Calculated properties

[r²SCAN on HSE06 geometries] beta-Si3N4, Si-site Sn (Sn(Si)), charge -1, spin 1/2, about Cs symmetry, nucleus: N with 2 Si at 1.67 to 1.69 Å and 1 Sn at 2.05 Å, 2.05 Å from the atom with the most spin, mean of 2 alike (remark: this charge is never the stable one): ¹⁴N nuclear quadrupole coupling constant = -1.84 MHz, ∫(ρ↑ − ρ↓) dV over the atom's Voronoi cell = 0.124 electrons
[r²SCAN on HSE06 geometries] AlN, N antisite on the Al site (N(Al)), charge +3, spin 1/2, about Cs symmetry, nucleus: N with 3 Al at 1.88 to 1.91 Å, with the most spin: ¹⁴N nuclear quadrupole coupling constant = 5.67 MHz, ∫(ρ↑ − ρ↓) dV over the atom's Voronoi cell = 0.818 electrons
[r²SCAN on HSE06 geometries] GaN, complex of a N-site vacancy and Ga-site Mg (V(N)–Mg(Ga)), charge +1, spin 1/2, about Cs symmetry, nucleus: N with 4 Ga at 1.90 to 1.97 Å, 1.9 Å from the atom with the most spin, mean of 2 alike (remark: this charge is never the stable one): ¹⁴N nuclear quadrupole coupling constant = 0.73 MHz, ∫(ρ↑ − ρ↓) dV over the atom's Voronoi cell = 0.032 electrons